We ran r²SCAN+rVV10 on the (100) surface of face-centered cubic Pr and found that its surface energy is 1.0 J/m2.
We ran r²SCAN+rVV10 on the (201) surface of tetragonal ThP2S6 (space group P42/m) (remark: perhaps lowered by a distortion) and found that its surface energy is 0.4 J/m2.
When the (11-20) surface of trigonal Ca2GeO4 (space group P-3m1) is calculated with r2SCAN, the surface energy is 1.0 J/m2.
When the (112) surface of tetragonal Ag6Zn7 (space group I4/mmm) is calculated with r2SCAN, the surface energy is 1.0 J/m2.